Computed values

When an H atom (neighbours In at 1.75 Å (which has 3 O); nearest O at 2.97 and 2.97 Å) at an O vacancy holding one H (charge 0; as H on metal; the missing O was bonded to 2 In and 2 Zn; nearest metals In at 2.1 Å, Zn at 2.4 Å, In at 2.4 Å, Zn at 2.6 Å and Ga at 4.1 Å) in amorphous InGaZnO4 of low density (5.24 g/cm³) is calculated with HSE06 on r2SCAN geometries (remark: a learned potential made the glass; this form is never the stable one in HSE06), the l = 0 component of the spin population in the atom's PAW augmentation sphere is 0.003 electrons.
When a Ga atom (neighbours O at 1.79, 1.81, 1.86 and 1.92 Å; nearest metal Zn at 2.86 Å; 4.04 Å from the defect) at an O vacancy (charge +1; the missing O was bonded to 1 Ga and 3 Zn; nearest metals Ga at 1.8 Å, Zn at 1.9 Å, Zn at 2.1 Å, Zn at 2.6 Å and Zn at 3.3 Å) in amorphous indium gallium zinc oxide with an atomic ratio of In:Ga:Zn = 1:3:6 is calculated with r2SCAN (remark: a learned potential made the glass; this form is never the stable one in HSE06), the l = 0 component of the spin population in the atom's PAW augmentation sphere is 0.001 electrons, the spin-up minus spin-down p occupancy of the atom's PAW sphere is 0.001 electrons and the spin-up minus spin-down d occupation in the atom's PAW sphere is 0.001 electrons.
When a Zn atom (neighbours O at 2.02, 2.02, 2.08, 2.10 and 2.12 Å; nearest metal Ga at 2.90 Å; 4.94 Å from the defect) at an O vacancy (charge +1; the missing O was bonded to 2 Ga and 1 Zn; nearest metals Ga at 1.6 Å, Ga at 1.8 Å, Zn at 2.5 Å, Ga at 3.0 Å and Zn at 3.3 Å) in amorphous Ga-Zn oxide (Ga:Zn = 1:1) is calculated with LAK on r2SCAN geometries (remark: a learned potential made the glass; this form is never the stable one in HSE06), the l = 0 component of the spin population in the atom's PAW augmentation sphere is 0.002 electrons, the spin-up minus spin-down p occupancy of the atom's PAW sphere is 0.002 electrons and the spin-up minus spin-down d occupation in the atom's PAW sphere is 0.003 electrons.
We ran LAK on r2SCAN geometries on an In atom (neighbours O at 2.09, 2.11, 2.16, 2.18 and 2.28 Å; H at 2.44 Å; nearest metal Ga at 3.14 Å; 2.11 Å from the defect) at an O vacancy holding two H (charge +1; as H2; the missing O was bonded to 1 In and 2 Ga; nearest metals Ga at 1.8 Å, In at 2.1 Å, Ga at 3.0 Å, Ga at 3.0 Å and Ga at 3.2 Å) in a-In-Ga-O (cation ratio In:Ga = 1:1) (remark: a learned potential made the glass; it may ionize in a larger cell; this form is never the stable one in HSE06) and found that its l = 0 component of the spin population in the atom's PAW augmentation sphere is 0.037 electrons, its spin-up minus spin-down p occupancy of the atom's PAW sphere is 0.033 electrons and its spin-up minus spin-down d occupation in the atom's PAW sphere is 0.009 electrons.
We ran r2SCAN on an O atom (neighbours Ga at 1.81 Å (which has 3 O), In at 2.11 Å (5 O), In at 2.16 Å (7 O); 2.25 Å from the defect) at an O vacancy holding one H (charge 0; as H on metal; the missing O was bonded to 3 In and 1 Ga; nearest metals In at 1.8 Å, In at 2.4 Å, Ga at 2.5 Å, In at 3.5 Å and In at 3.6 Å) in amorphous In-Ga-Zn oxide (In:Ga:Zn = 2:1:1) (remark: a learned potential made the glass; this form is never the stable one in HSE06) and found that its l = 0 component of the spin population in the atom's PAW augmentation sphere is 0.005 electrons and its spin-up minus spin-down p occupancy of the atom's PAW sphere is 0.084 electrons.
We ran r2SCAN on an In atom (neighbours O at 2.04, 2.05, 2.05 and 2.12 Å; nearest metal Ga at 3.28 Å; 2.5 Å from the defect) at an O vacancy (charge +1; the missing O was bonded to 3 In and 1 Ga; nearest metals In at 1.9 Å, In at 2.3 Å, In at 2.5 Å, Ga at 2.8 Å and In at 3.8 Å) in amorphous indium gallium zinc oxide with an atomic ratio of In:Ga:Zn = 3:2:1 (remark: a learned potential made the glass; it may ionize in a larger cell; this form is never the stable one in HSE06) and found that its l = 0 component of the spin population in the atom's PAW augmentation sphere is 0.008 electrons, its spin-up minus spin-down p occupancy of the atom's PAW sphere is 0.002 electrons and its spin-up minus spin-down d occupation in the atom's PAW sphere is 0.003 electrons.
When an In atom (neighbours O at 2.04, 2.06, 2.12, 2.19 and 2.32 Å; nearest metal In at 3.26 Å; 6.12 Å from the defect) at an O vacancy holding one H (charge 0; as H on metal; the missing O was bonded to 2 In and 2 Ga; nearest metals Ga at 2.0 Å, In at 2.3 Å, Ga at 2.4 Å, In at 2.4 Å and Ga at 3.4 Å) in a-In-Ga-O (cation ratio In:Ga = 3:1) is calculated with r2SCAN (remark: a learned potential made the glass; it may ionize in a larger cell; this form is never the stable one in HSE06), the l = 0 component of the spin population in the atom's PAW augmentation sphere is 0.004 electrons, the spin-up minus spin-down p occupancy of the atom's PAW sphere is 0.002 electrons and the spin-up minus spin-down d occupation in the atom's PAW sphere is 0.001 electrons.
We ran LAK on r2SCAN geometries on an O atom (neighbours Ga at 1.87 Å (which has 4 O), Ga at 2.00 Å (4 O), In at 2.32 Å (6 O), In at 2.39 Å (5 O); 2.94 Å from the defect) at an O vacancy (charge +1; the missing O was bonded to 1 In and 2 Ga; nearest metals In at 2.0 Å, Ga at 2.0 Å, Ga at 3.1 Å, Ga at 3.1 Å and Ga at 3.5 Å) in amorphous In-Ga oxide (In:Ga = 1:5) (remark: a learned potential made the glass; this form is never the stable one in HSE06) and found that its l = 0 component of the spin population in the atom's PAW augmentation sphere is 0.010 electrons and its spin-up minus spin-down p occupancy of the atom's PAW sphere is 0.054 electrons.
We ran HSE06 on r2SCAN geometries on an O atom (neighbours Ga at 1.81 Å (which has 4 O), Ga at 1.85 Å (4 O), Ga at 2.01 Å (4 O); 2.73 Å from the defect) at an O vacancy (charge +1; the missing O was bonded to 3 Ga; nearest metals Ga at 1.7 Å, Ga at 1.9 Å, Ga at 2.5 Å, Ga at 3.0 Å and Ga at 3.5 Å) in Ga$_2$O$_3$ with an amorphous structure (remark: a learned potential made the glass; this form is never the stable one in HSE06) and found that its l = 0 component of the spin population in the atom's PAW augmentation sphere is 0.005 electrons and its spin-up minus spin-down p occupancy of the atom's PAW sphere is 0.051 electrons.
When an In atom (neighbours O at 2.12, 2.16, 2.17, 2.21, 2.24 and 2.26 Å; nearest metal Zn at 2.94 Å; 4.4 Å from the defect) at an O vacancy (charge +1; the missing O was bonded to 2 In, 1 Ga and 1 Zn; nearest metals Ga at 1.9 Å, In at 2.1 Å, Zn at 2.5 Å, In at 2.7 Å and Ga at 3.0 Å) in amorphous indium gallium zinc oxide with an atomic ratio of In:Ga:Zn = 1:1:2 is calculated with r2SCAN (remark: a learned potential made the glass; this form is never the stable one in HSE06), the l = 0 component of the spin population in the atom's PAW augmentation sphere is 0.002 electrons, the spin-up minus spin-down p occupancy of the atom's PAW sphere is 0.000 electrons and the spin-up minus spin-down d occupation in the atom's PAW sphere is 0.000 electrons.
We ran HSE06 on r2SCAN geometries on a Ga atom (neighbours O at 1.80, 1.84, 1.85 and 1.88 Å; nearest metal Ga at 3.09 Å; 4.49 Å from the defect) at an O vacancy holding one H (charge 0; as H on metal; the missing O was bonded to 3 Ga; nearest metals Ga at 1.7 Å, Ga at 1.9 Å, Ga at 2.1 Å, Ga at 3.4 Å and Ga at 3.5 Å) in a-Ga-Zn-O (cation ratio Ga:Zn = 5:1) (remark: a learned potential made the glass; it may ionize in a larger cell; this form is never the stable one in HSE06) and found that its l = 0 component of the spin population in the atom's PAW augmentation sphere is 0.010 electrons, its spin-up minus spin-down p occupancy of the atom's PAW sphere is 0.007 electrons and its spin-up minus spin-down d occupation in the atom's PAW sphere is 0.001 electrons.
When a Zn atom (neighbours O at 1.90, 1.97, 2.00 and 2.17 Å; nearest metal Zn at 2.95 Å; 4.84 Å from the defect) at an O vacancy (charge +1; the missing O was bonded to 1 In, 1 Ga and 1 Zn; nearest metals Ga at 1.8 Å, Zn at 2.1 Å, In at 2.4 Å, Zn at 3.3 Å and Zn at 3.8 Å) in amorphous indium gallium zinc oxide with an atomic ratio of In:Ga:Zn = 5:1:6 is calculated with LAK on r2SCAN geometries (remark: a learned potential made the glass; it may ionize in a larger cell; this form is never the stable one in HSE06), the l = 0 component of the spin population in the atom's PAW augmentation sphere is 0.004 electrons, the spin-up minus spin-down p occupancy of the atom's PAW sphere is 0.004 electrons and the spin-up minus spin-down d occupation in the atom's PAW sphere is 0.002 electrons.
We ran r2SCAN on an In atom (neighbours O at 2.13, 2.14, 2.17, 2.22, 2.26 and 2.27 Å; nearest metal In at 3.14 Å; 3.04 Å from the defect) at interstitial H (charge 0; as H on metal; nearest metals Zn at 1.9 Å, Zn at 2.8 Å, Zn at 3.0 Å, In at 3.0 Å and In at 3.1 Å) in a-In-Zn-O (cation ratio In:Zn = 5:1) (remark: a learned potential made the glass; this form is never the stable one in HSE06) and found that its l = 0 component of the spin population in the atom's PAW augmentation sphere is -0.002 electrons, its spin-up minus spin-down p occupancy of the atom's PAW sphere is -0.001 electrons and its spin-up minus spin-down d occupation in the atom's PAW sphere is 0.000 electrons.